r2SCAN on r2SCAN+rVV10 geometries run on adsorbate-free Ru (0001) facet, surface Ru atom (bonded to H and 9 Ru; level with the adsorbate-free surface's top heavy atom; one of 2 alike) beside reacted SiHCl3 (split into Cl2Si (on Ru), H (on Ru) and Cl (on Ru)), at a coverage of 0.99/nm² (remark: other products may be lower) finished: atoms-in-molecules (AIM) charge on Ru in the ground state = 0.03 e, Ru Bader charge (core-hole state, incl. hole charge) = -0.25 e
r2SCAN on r2SCAN+rVV10 geometries run on clean (110) surface of RuAl, surface Ru atom (bonded to 6 Al and 4 Ru, and to C of the adsorbate; 0.2 Å above the adsorbate-free surface's top heavy atom) beside reacted CF3 (split into CF (on Ru) and 2 × F (on Al and Ru)), at a coverage of 1.00/nm² (remark: other products may be lower) finished: atoms-in-molecules (AIM) charge on Ru in the ground state = -1.33 e, Ru Bader charge (core-hole state, incl. hole charge) = -1.36 e
r²SCAN run on added Ru atom in a-Ta₄₀W₃₅Si₂₅, inserted into the largest voids, then relaxed, average over sites (remark: a learned potential made the glass) finished: atoms-in-molecules (AIM) charge on Ru in its relaxed site = -1.32 e, Bader volume of Ru at its equilibrium site = 18.0 Å^3, magnetic moment of Ru at rest = 0.0 μB, shortest interatomic distance from Ru after relaxation = 2.34 Å
r2SCAN+rVV10 run on one Ru atom on free-standing monolayer 1H-WSe2 with O in place of one Se of the upper face, where it lands from above finished: Bader charge on the Ru atom = 0.31 e, atomic moment of ruthenium by Hirshfeld analysis = 1.57 μB, total spin magnetic moment = 2 μB, r_min(Ru–O) = 2.19 Å, r_min(Ru–Se) = 2.40 Å, r_min(Ru–W) = 2.58 Å
r²SCAN run on an extra Ru atom in amorphous Ga2O3, charge +4, mean over cells' lowest sites (remark: a learned potential made the glass) finished: Bader charge on the Ru atom = 1.81 e, total spin magnetic moment = 2 μB
r2SCAN on r2SCAN+rVV10 geometries run on bare Ir(111), Ru atom (bonded to 4 O, and to Ir of the surface) of intact adsorbed RuO4, coverage 0.98 per nm² (remark: at best metastable, as a reacted form is lower) finished: atoms-in-molecules (AIM) charge on Ru in the ground state = 1.62 e, Ru Bader charge (core-hole state, incl. hole charge) = 1.15 e, change in adsorbate Bader electron population from the ground state to the core-hole state (overestimates electron transfer) = 1.14